Calculated properties

With r2SCAN, we obtain for GaCr2VN2 [Cmcm] a magnetic moment of 0.0 μB per atom.